Rh_{Hf} in baddeleyite-type hafnium(IV) oxide (total magnetic moment 1 μB for q = -2 and 0 μB for q = -3, metastable configuration at q = -2) was studied in HSE06 (remark: the host also self-traps holes; such values missed their lab check), where its emission width at 0 K (hole capture at charge -3) equals 0.48 eV.
Within HSE06, Tiᵢ in elemental silicon (μ_tot(q = +1) = 3 μB, μ_tot(q = 0) = 2 μB) (remark: this level is far from its measurements; such values missed their lab check) is found to have an emission width at 0 K (hole capture at charge 0) of 0.09 eV.
Cr_{Si} in 4H-carborundum (P6₃mc) (Si_k site, net magnetic moment 2 μB when the charge is 0 and 3 μB when it is -1) was studied in HSE06 (remark: such values missed their lab check), where its emission width at 0 K (hole capture at charge -1) equals 0.41 eV.